Task: estimate the r2SCAN result for an O atom (bonded to 1 Ga and 2 Zn; 3.33 Å from the defect) at interstitial H (charge +1; as a hydroxyl; nearest metals Ga at 2.4 Å, Zn at 2.5 Å, Zn at 2.7 Å, Zn at 2.7 Å and Zn at 3.2 Å) in low-density a-InGaZnO$_{4}$ (ρ = 4.75 g/cm³) (remark: not checked against measurements; a learned potential made the glass; without the cell's charged background, about 0.2 eV higher per unit of positive charge; with the core hole its sign may differ).
Answer: initial-state O 1s binding-energy shift (relative to its element's mean in the defect-free film) 0.20 eV and initial-state O 1s binding-energy shift (relative to the same atom without the defect) 0.19 eV